compound, space group, theory, result
calcium rhodium germanide CaRhGe3, Cmmm, r²SCAN, electron occupation of the 4d subshell per rhodium atom 8.5; centre of gravity of the occupied Rh 4d states with respect to the Fermi energy -2.98 eV; electron occupation of the 4s subshell per germanium atom 1.5; centre of gravity of the occupied Ge 4s states with respect to the Fermi energy -8.77 eV; electron occupation of the 4p subshell per germanium atom 2.9; centre of gravity of the occupied Ge 4p states with respect to the Fermi energy -3.23 eV
ScCuGa intermetallic, Pnma, r²SCAN, electron occupation of the 3d subshell per scandium atom 1.8; centre of gravity of the occupied Sc 3d states with respect to the Fermi energy -1.94 eV; electron occupation of the 3d subshell per copper atom 9.6; centre of gravity of the occupied Cu 3d states with respect to the Fermi energy -3.45 eV; electron occupation of the 4s subshell per gallium atom 1.3; centre of gravity of the occupied Ga 4s states with respect to the Fermi energy -6.69 eV
Rb2CeScSe4, P2/m, r2SCAN+rVV10, electron occupation of the 4p subshell per rubidium atom 6.0; occupied Rb 4p band center relative to the valence band maximum -12.05 eV; electron occupation of the 5d subshell per cerium atom 1.8; electron occupation of the 4f subshell per cerium atom 1.2; occupied Ce 4f band center relative to the valence band maximum -0.29 eV; electron occupation of the 3d subshell per scandium atom 1.5
YNi6Zn6 intermetallic, Immm, r²SCAN, electron occupation of the 4d subshell per yttrium atom 2.6; centre of gravity of the occupied Y 4d states with respect to the Fermi energy -2.80 eV; electron occupation of the 3d subshell per nickel atom 9.0; centre of gravity of the occupied Ni 3d states with respect to the Fermi energy -1.75 eV; electron occupation of the 3d subshell per zinc atom 10; centre of gravity of the occupied Zn 3d states with respect to the Fermi energy -7.40 eV
CuFe2P3O12, C2/c, r2SCAN+U, electron occupation of the 3d subshell per copper atom 9.1; centre of gravity of the occupied Cu 3d states with respect to the Fermi energy -3.54 eV; electron occupation of the 3d subshell per iron atom 5.6; centre of gravity of the occupied Fe 3d states with respect to the Fermi energy -5.80 eV; electron occupation of the 3p subshell per phosphorus atom 1.0; centre of gravity of the occupied P 3p states with respect to the Fermi energy -5.14 eV
LaAuSn2, P21/m, r²SCAN, electron occupation of the 5d subshell per lanthanum atom 2.1; centre of gravity of the occupied La 5d states with respect to the Fermi energy -2.76 eV; electron occupation of the 4f subshell per lanthanum atom 0.2; centre of gravity of the occupied La 4f states with respect to the Fermi energy -1.85 eV; electron occupation of the 5d subshell per gold atom 9.6; centre of gravity of the occupied Au 5d states with respect to the Fermi energy -5.36 eV
calcium manganese antimonide CaMnSb2, P4/nmm, r2SCAN+rVV10, electron occupation of the 3d subshell per manganese atom 5.5; centre of gravity of the occupied Mn 3d states with respect to the Fermi energy -3.69 eV; electron occupation of the 5s subshell per antimony atom 1.8; centre of gravity of the occupied Sb 5s states with respect to the Fermi energy -9.40 eV; electron occupation of the 5p subshell per antimony atom 4.1; centre of gravity of the occupied Sb 5p states with respect to the Fermi energy -2.76 eV
CoCsHP3O10, C2, r2SCAN+U, electron occupation of the 3p subshell per phosphorus atom 1.1; occupied P 3p band center relative to the valence band maximum -5.50 eV; electron occupation of the 2p subshell per oxygen atom 5.0; occupied O 2p band center relative to the valence band maximum -3.00 eV